DFT results

We ran r2SCAN on RuZrHf$_{5}$S [P1, triclinic] and found that its energy of formation is -0.5 eV per atom.
We ran HSE06 on CdHgTe2 [P3m1] and found that its energy of formation is -0.4 eV per atom.
When BeGeSb$_{2}$ [I-42d, tetragonal] is calculated with LDA (remark: doubtful: it includes the strain energy of another functional's geometry), the energy of formation is 0.1 eV per atom.
When NiCoFe$_{3}$ [P4mm, tetragonal] is calculated with PBEsol, the energy of formation is 0.0 eV per atom.
When AuAg4 [R-3m] is calculated with vdW-DF-C09 (remark: doubtful: it includes the strain energy of another functional's geometry), the energy of formation is 0.0 eV per atom.
When MnTiS$_{4}$ [P2/m, monoclinic] is calculated with r²SCAN+rVV10, the energy of formation is -1.2 eV per atom.
We ran r2SCAN on Pt$_{5}$Pd$_{3}$Zr$_{4}$Mg$_{4}$ [Cm, monoclinic] and found that its energy of formation is -0.9 eV per atom.
When Co$_{7}$Rh$_{5}$ [P3m1, trigonal] is calculated with PBEsol, the energy of formation is 0.1 eV per atom.